compound; symmetry; case; method; remark; formation energy [eV]
tetragonal Ga₂LaZr₂; I4/mmm; neutral Ga-on-La antisite (Ga_La), supercell size: 25 atoms, reference: pure elements; MACE-MPA-0 (machine-learned potential); -; 2.41
tetragonal Mo₂NbPt; P4₂/mmc; neutral Mo vacancy (V_Mo), supercell size: 32 atoms, reference: pure elements; HSE; doubtful: it includes the strain energy of another functional's geometry; 2.46
TaIr7; Fm-3m; neutral H interstitial, 32-atom cell, Ir-rich; r²SCAN; -; 0.90
monoclinic MoS₇Se₃W₄; Cm; neutral native W interstitial (Wᵢ), supercell size: 30 atoms, reference: pure elements; HSE; doubtful: it includes the strain energy of another functional's geometry; 4.76
rhombohedral Al₃As₆In₄P; R3m; neutral As vacancy (V_As) (site 4 of 6), supercell size: 42 atoms, reference: pure elements; MACE-MPA-0 (machine-learned potential); -; 1.64
Cu2ZnSnS4; P-42c; neutral Zn interstitial, 32-atom cell, from the pure elements; r²SCAN; -; 1.55
SnSi2; Pm; neutral Si vacancy (site 3 of 8), 24-atom cell, Sn-rich; optB88-vdW; -; 1.66
tetragonal Bi₂ClEuO₄; P4/mmm; neutral Eu vacancy (V_Eu), supercell size: 32 atoms, reference: pure elements; MACE-MPA-0 (machine-learned potential); -; 10.90
trigonal C₄SiTa₄Ti₃; P3m1; neutral Ti vacancy (V_Ti) (site 2 of 3), supercell size: 48 atoms, reference: pure elements; HSE; doubtful: it includes the strain energy of another functional's geometry; 4.76
triclinic As₄BGa₇Sb₄; P1; neutral Ga vacancy (V_Ga) (site 1 of 7), supercell size: 32 atoms, reference: pure elements; MACE-MPA-0 (machine-learned potential); -; 1.00
cubic Bi₂Pd₃S₂; I2₁3; neutral Pd-on-Bi antisite (Pd_Bi), supercell size: 28 atoms, reference: pure elements; r²SCAN; -; 1.12
tetragonal In₃N₆Sc₂Y; P4mm; neutral In-on-Y antisite (In_Y), supercell size: 48 atoms, reference: pure elements; GGA-PBEsol; -; 3.85
Ti4C2AsSe; P-6m2; neutral Se interstitial, 32-atom cell, from the pure elements; r²SCAN; -; 5.02
monoclinic Co₃NiRu₂; Pm; neutral interstitial B (Bᵢ), supercell size: 36 atoms, reference: pure elements; GAM; doubtful: it includes the strain energy of another functional's geometry; 1.08
monoclinic AsCaCoFO₄; C2/c; neutral Ca-on-Co antisite (Ca_Co), supercell size: 32 atoms, reference: pure elements; HSE; doubtful: it includes the strain energy of another functional's geometry; -3.17
monoclinic Cd₅MgS₂Te₄; Cm; neutral native Mg interstitial (Mgᵢ), supercell size: 24 atoms, reference: pure elements; HSE; -; 0.91
Sr2AuBiO6; C2/m; neutral Bi interstitial, 50-atom cell, from the pure elements; GGA-PBEsol; -; 1.73
TiNb4TaC6; P1; neutral C vacancy (next to 5 Nb and 1 Ta), 36-atom cell, from the pure elements; DFT-LDA; doubtful: it includes the strain energy of another functional's geometry; 0.29
orthorhombic As₄Ga₃In; Pmm2; neutral interstitial Cu (Cuᵢ), supercell size: 32 atoms, reference: pure elements; r²SCAN; doubtful: the cell, or its vacuum, may be too small for this result; 2.18
tetragonal Fe₇Ga; I4/mmm; neutral Ga vacancy (V_Ga), 32-atom host supercell, Ga-rich regime; MS0; doubtful: it includes the strain energy of another functional's geometry; 3.36
orthorhombic AsGa₃In₂P₄; Imm2; neutral native P interstitial (Pᵢ), supercell size: 30 atoms, reference: pure elements; HSE; doubtful: it includes the strain energy of another functional's geometry; 3.07
orthorhombic Ag₃Pd₁₃; Amm2; neutral Pd vacancy (V_Pd) (site 3 of 7), 32-atom host supercell, Pd-rich regime; AM05; doubtful: it includes the strain energy of another functional's geometry; 1.80
rhombohedral Pd₄W; R-3m; neutral interstitial C (Cᵢ), supercell size: 35 atoms, reference: pure elements; HSE; doubtful: it includes the strain energy of another functional's geometry; 0.79
alpha-F₃Ga; -; neutral interstitial H (Hᵢ), 32-atom host supercell, F-rich regime; r²SCAN; doubtful; 3.11